Computed values

Hg4TeSO8 (P2, #3)
functional: PBEsol
hole effective mass mh* harmonically averaged over directions: 0.562 m₀

SnSi2CGe2 (Cm, #8)
functional: PBEsol
formation energy from the elements: 0.3 eV atom⁻¹

Ga4As2BrCl (Pm, #6)
functional: r²SCAN
maximum zone-centre vibrational frequency of the computational cell: 301.3 cm-1
ΔH_mix relative to Ga2AsCl (Pmn21) and Ga2AsBr (Pmn21): 2.519 meV/atom

Heusler SnFe2Ti (110) surface (Fm-3m, #225), 10.5 Å thick
functional: PBE
remark: doubtful
electron work function: 4.3 eV

Sb2S3 (R-3m, #166), two-dimensional crystal, 1 layer thick
functional: HSE06
computed smallest valence-to-conduction band gap at the same k-point: 1.384 eV
measured: bulk Sb2S3 (Pnma): smallest direct gap = 1.72 eV (single crystal, optical absorption)

B4 MgO (11-20) surface, 16.5 Å thick
functional: r2SCAN+D4
electron affinity: 2.0 eV
measured: MgO (Fm-3m): electron affinity = 1.2 eV

CSi3 (11-20) surface (P3m1, #156), 6.8 Å thick
functional: PW91
ionization potential (IP): 4.8 eV

InS (R3m, #160), two-dimensional crystal, 2-layer slab
functional: PET-OMat-S+D3(BJ) (machine-learned potential)
cleaving energy: 0.3 J/m^2

Ti2NbN3 (I4/mmm), W substituting for Nb, 1 in 5
functional: PBEsol
density of electronic states g(E) within roughly 0.4 eV on either side of the Fermi level: 0.430 states/eV per atom

Ga3Pt2 (0001) surface (P-3m1, #164), 20.9 Å thick
functional: PBE
remark: doubtful: it includes the strain energy of another functional's geometry
E_surf: 0.9 J/m^2

TiZrPbSrO6 (Pmm2, #25)
functional: rSCAN
computed bandgap energy: 2.7 eV

dhcp Pd (10-10) surface (P6_3/mmc, #194), 7.1 Å thick
functional: PBEsol
avg. NN distance rNN: 2.684 Å
distance between the top and bottom atomic planes of the slab: 5.685 Å
minimum interatomic distance: 2.678 Å